First-principles data

When BiSc$_{2}$MoO$_{8}$ (Cmmm, No. 65) is calculated with r²SCAN, the elastic constant C$_{11}$ is 396 GPa, the elastic constant C$_{12}$ is 18.3 GPa, the elastic constant C$_{13}$ is 130 GPa, the elastic constant C$_{22}$ is 308 GPa, the elastic constant C$_{23}$ is 109 GPa and the elastic constant C$_{33}$ is 351 GPa.
We ran r²SCAN on La$_{2}$GaAl$_{5}$ (Amm2, No. 38) and found that its elastic constant C$_{11}$ is 155 GPa, its elastic constant C$_{12}$ is 37.4 GPa, its elastic constant C$_{13}$ is 35.4 GPa, its elastic constant C$_{22}$ is 95.5 GPa, its elastic constant C$_{23}$ is 49.2 GPa and its elastic constant C$_{33}$ is 103 GPa.
When high-temperature monoclinic BiPO$_{4}$ is calculated with r²SCAN, the elastic constant C$_{11}$ is 91.4 GPa, the elastic constant C$_{12}$ is 34.0 GPa, the elastic constant C$_{13}$ is 36.0 GPa, the elastic constant C$_{22}$ is 183 GPa, the elastic constant C$_{23}$ is 42.7 GPa and the elastic constant C$_{33}$ is 112 GPa.
We ran r²SCAN on PtAu3 (C2/m) and found that its elastic constant C$_{46}$ is 9.5 GPa.
We ran r²SCAN on CaBi$_{7}$Ti$_{6}$O$_{24}$ (P1, No. 1) and found that its elastic constant C$_{11}$ is 217 GPa, its elastic constant C$_{12}$ is 35.7 GPa, its elastic constant C$_{13}$ is 70.3 GPa, its elastic constant C$_{22}$ is 182 GPa, its elastic constant C$_{23}$ is 49.1 GPa and its elastic constant C$_{33}$ is 110 GPa.
When Ba$_{2}$YCu$_{4}$O$_{8}$ (Y124) is calculated with r²SCAN, the elastic constant C$_{44}$ is 18.0 GPa, the elastic constant C$_{55}$ is 83.5 GPa and the elastic constant C$_{66}$ is 59.2 GPa.
When As$_{2}$Te$_{2}$O$_{9}$ (Cc, No. 9) is calculated with r²SCAN, the elastic constant C$_{44}$ is 36.3 GPa, the elastic constant C$_{55}$ is 36.6 GPa, the elastic constant C$_{66}$ is 35.9 GPa, the elastic constant C$_{15}$ is -16.0 GPa, the elastic constant C$_{25}$ is -3.5 GPa and the elastic constant C$_{35}$ is -2.9 GPa.
We ran r²SCAN on La$_{2}$Pt$_{5}$Si (Imm2, No. 44) and found that its elastic constant C$_{11}$ is 222 GPa, its elastic constant C$_{12}$ is 114 GPa, its elastic constant C$_{13}$ is 78.7 GPa, its elastic constant C$_{22}$ is 182 GPa, its elastic constant C$_{23}$ is 103 GPa and its elastic constant C$_{33}$ is 154 GPa.
When PdPt2Ga6 (P-3m1) is calculated with r²SCAN, the elastic constant C$_{11}$ is 158 GPa, the elastic constant C$_{12}$ is 112 GPa, the elastic constant C$_{13}$ is 108 GPa, the elastic constant C$_{33}$ is 164 GPa, the elastic constant C$_{44}$ is 20.7 GPa and the elastic constant C$_{14}$ is -8.0 GPa.
We ran r²SCAN on tetragonal BiAlLa14 (P4/mmm) and found that its elastic constant C$_{11}$ is 61.8 GPa, its elastic constant C$_{12}$ is 4.6 GPa, its elastic constant C$_{13}$ is 20.8 GPa, its elastic constant C$_{33}$ is 53.1 GPa, its elastic constant C$_{44}$ is 27.3 GPa and its elastic constant C$_{66}$ is 11.7 GPa.
We ran r²SCAN on Mg$_{8}$Pt$_{2}$Sn (C2/m, No. 12) and found that its elastic constant C$_{44}$ is 44.1 GPa, its elastic constant C$_{55}$ is 15.4 GPa, its elastic constant C$_{66}$ is 31.8 GPa, its elastic constant C$_{15}$ is -9.5 GPa, its elastic constant C$_{25}$ is 3.4 GPa and its elastic constant C$_{35}$ is -1.7 GPa.
We ran r²SCAN on YCoAl$_{5}$ (P4/mmm, No. 123) and found that its elastic constant C$_{11}$ is 215 GPa, its elastic constant C$_{12}$ is 40.4 GPa, its elastic constant C$_{13}$ is 42.6 GPa, its elastic constant C$_{33}$ is 218 GPa, its elastic constant C$_{44}$ is 74.0 GPa and its elastic constant C$_{66}$ is 73.6 GPa.
When TaMo (Cmmm, No. 65) is calculated with r²SCAN, the elastic constant C$_{11}$ is 379 GPa, the elastic constant C$_{12}$ is 155 GPa, the elastic constant C$_{13}$ is 176 GPa, the elastic constant C$_{22}$ is 315 GPa, the elastic constant C$_{23}$ is 196 GPa and the elastic constant C$_{33}$ is 375 GPa.
We ran r²SCAN on K2Ga3 (I4/mmm) and found that its elastic constant C$_{11}$ is 83.7 GPa, its elastic constant C$_{12}$ is 2.4 GPa, its elastic constant C$_{13}$ is 10.5 GPa, its elastic constant C$_{33}$ is 37.3 GPa, its elastic constant C$_{44}$ is 17.1 GPa and its elastic constant C$_{66}$ is 14.9 GPa.
We ran r2SCAN+rVV10 on BiSc3Te2 (I4/mmm) and found that its elastic constant C$_{11}$ is 114 GPa, its elastic constant C$_{12}$ is 70.2 GPa, its elastic constant C$_{13}$ is 19.9 GPa, its elastic constant C$_{33}$ is 164 GPa, its elastic constant C$_{44}$ is 23.2 GPa and its elastic constant C$_{66}$ is 72.4 GPa.
When C$_{22}$H$_{19}$NOSe (P1, No. 1) is calculated with r2SCAN+rVV10, the elastic constant C$_{45}$ is 0.2 GPa, the elastic constant C$_{46}$ is 0.3 GPa and the elastic constant C$_{56}$ is -0.1 GPa.